Simulation summary

1. titanium monoboride (Pnma): DFT (r2SCAN) Debye characteristic temperature from elastic data 986.9 K [measured: Debye temperature 662 K (calorimetric, traces of TiB2, low-temperature specific heat)]
2. Sc6Ru3Ir2 (Immm): DFT-PBEsol Debye characteristic temperature from elastic data 316.6 K
3. IrHgSe4 (P2/m): DFT-PBEsol Debye characteristic temperature from elastic data 204.8 K
4. Ca₄AsS₂Cl (I4/mmm): DFT (r2SCAN) Debye characteristic temperature from elastic data 402.8 K
5. barium ruthenate (P2₁/m), on the lattice of SrRuO3: hybrid DFT (HSE06) Debye characteristic temperature from elastic data 458.3 K
6. IrRu4Ni3 (P2/m): hybrid DFT (HSE06) Debye characteristic temperature from elastic data 507.9 K
7. gallium monoxide (Imm2): hybrid DFT (HSE06) Debye characteristic temperature from elastic data 413.2 K
8. LaZr₂Ge (Cmcm): DFT (r2SCAN) Debye characteristic temperature from elastic data 215.5 K
9. Mn₂Al₃Ga₃ (P2/m): PET-OMat-S (machine-learned potential) Debye characteristic temperature from elastic data 423.8 K
10. TiCoPtZn (F4̄3m): GAM (remark: not the ground state) Debye characteristic temperature from elastic data 361.2 K
11. Ir₆Pt (C2/m): DFT (r2SCAN) Debye characteristic temperature from elastic data 419.4 K
12. Zn₂ScPN₄ (I4̄): DFT-PBEsol Debye characteristic temperature from elastic data 567.8 K